Task: estimate the LDA result for monoclinic Na₄SiGeO₆ in Cm (2 + 2 superlattice).
Answer: conduction-band effective mass 0.46 m0

Q: What does vdW-DF2 give for rhombohedral Ag₂AlGaO₄ in R-3m (2 + 2 superlattice)?
A: The conduction-band effective mass is 0.47 m0.